Within r²SCAN, Al(C) (site 1 of 3) in hexagonal disilver carbonate (P-6, No. 174) (substituted fraction x = 1/6) (remark: doubtful) is found to have an energy of substitution of -1.50 eV.
Ag substituting for Pd in Sc2Pd (Fd-3m) (1 in 8) was studied in r²SCAN, where its energy of substitution equals 1.38 eV.
Within PBEsol, Te substituting for S (next to 3 Nb) in a sheet of NiNb2S4Se2 (1 in 12) is found to have an energy of substitution of 0.92 eV.
Within MACE-MPA-0 (machine-learned potential), Ag(Mg) in monoclinic intermetallic CaMg2Co9 (C2/m, No. 12) (substituted fraction x = 1/6) is found to have an energy of substitution of 0.90 eV.
Within r²SCAN, Se(Te) (site 1 of 2) in trigonal CdS4Te2Zn5 (P3m1, No. 156) (substituted fraction x = 1/8) is found to have an energy of substitution of -0.79 eV.
Within PBEsol, Au substituting for Pd in Ba4PdAg3 (Pmm2) (1 in 4) is found to have an energy of substitution of -0.38 eV.
Sb(Se) (next to 3 Mo) in orthorhombic Mo3NbS4Se4 (Pmm2, No. 25) (substituted fraction x = 1/8) was studied in MS-PBEl (remark: doubtful: it includes the strain energy of another functional's geometry), where its energy of substitution equals 1.86 eV.
Within r²SCAN, Pb(Al) (site 3 of 3) in orthorhombic intermetallic RuAl6 (Cmcm, No. 63) (substituted fraction x = 1/24) is found to have an energy of substitution of 2.01 eV.
Ge(In) (site 1 of 2) in rhombohedral ScInO3 (scandium indium oxide) (R3, No. 146) (substituted fraction x = 1/8) was studied in PBEsol, where its energy of substitution equals 1.66 eV.
P(S) (site 3 of 4) in trigonal WSnS4 (tungsten tin sulfide) (P-3m1, No. 164) (substituted fraction x = 1/24) was studied in r²SCAN+rVV10, where its energy of substitution equals 1.66 eV.
Within r²SCAN, Ga substituting for In (site 1 of 3) in PdIn6 (P4/mmm) (1 in 24) is found to have an energy of substitution of 0.24 eV.
Bi(Sn) in orthorhombic In2O8SnTe (Cmmm, No. 65) (substituted fraction x = 1/4) was studied in HSE06 (remark: doubtful: it includes the strain energy of another functional's geometry), where its energy of substitution equals 3.11 eV.
Within r²SCAN, Mg(Ti) in monoclinic Hf3TiC4 (hafnium titanium carbide) (C2/m, No. 12) (substituted fraction x = 1/6) is found to have an energy of substitution of 4.55 eV.
Ge(C) (site 3 of 3) in rhombohedral Ti8C5 (titanium carbide) (R-3m, No. 166) (substituted fraction x = 1/10) was studied in PET-MAD-S 1.6 (machine-learned potential), where its energy of substitution equals 4.21 eV.
Within HSE06+D3(BJ), Zn substituting for Al (next to 1 In and 3 Se) in InGa2AlSe4 (P3m1) (1 in 6) (remark: doubtful: it includes the strain energy of another functional's geometry) is found to have an energy of substitution of 1.00 eV.
Within HSE06, In(Pb) (site 2 of 7) in triclinic Pb7Se3SnTe5 (P1, No. 1) (substituted fraction x = 1/14) (remark: doubtful: it includes the strain energy of another functional's geometry) is found to have an energy of substitution of 0.63 eV.